Simulation summary

Crystal	Space group	Theory	Remark	Result	measured
Cs3PSe3	P213	r2SCAN+rVV10	-	V/N 40.5 Å³ per atom	-
TlAgS2	I-42d	r2SCAN+rVV10	-	bulk modulus B_0 57 GPa	-
Ca2CoOsSi2	P-4m2	r2SCAN	-	V/N 19.2 Å³ per atom	-
LuGaO3	R-3	HSE06	-	theoretical E_g (direct) 5.75 eV; theoretical density 8.41 g/cc	LuGaO3 (phase not stated): density 8.8 g/cm³
Nb3Te4	P63/m	PBE	-	magnetization M 0.00 μ_B/atom	-
Y2Pt3Al	R-3m	r2SCAN	-	theoretical density 11.83 g/cc; crystal binding energy relative to isolated atoms 6.06 eV atom⁻¹; total DOS at the Fermi energy 0.489 per eV per atom	-
ZrNiRu2B2	Cmmm	r2SCAN	-	bulk modulus B_0 256 GPa	-
W2Ge	I4/mcm	r2SCAN	-	V/N 15.3 Å³ per atom	-
Ta4VN5	P63/mmc	r2SCAN	-	magnetization M 0.00 μ_B/atom	-
Mn3FeBeB3	Pm	r2SCAN	-	largest site-resolved magnetic moment 2.31 μB; μ_0M 1.42 T; magnitude of the spin polarisation of the Fermi-level density of states 29 %; magnetic energy difference ΔE = E_other − E_FM (lowest-energy other order) 84 meV per magnetic atom	-
BiBO3	P21/c	r2SCAN+rVV10	-	magnetization M 0.00 μ_B/atom	-
CaC3Cl2	P-3m1	r2SCAN+rVV10	-	formation energy per atom -1.37 eV atom⁻¹	-
Na2WTcO6	P21/c	HSE06	-	Heyd–Scuseria–Ernzerhof (HSE06) energy gap E_g 1.20 eV	-
Ni2TiO4	Cmmm	a study of an altermagnet's splitting in HSE06 (with r2SCAN's k-mesh correction)	from a coarse k-mesh	HSE06-calculated average altermagnetic (AM) splitting of opposite-spin bands 0.071 eV	-
FeTiF8	C2/m	r2SCAN+U	-	theoretical density 3.28 g/cc; signed distance to the hull of all other phases (positive above) 47 meV/atom	-
Pt5Ga2Si	Pbam	PBE	-	magnetization M 0.00 μ_B/atom	-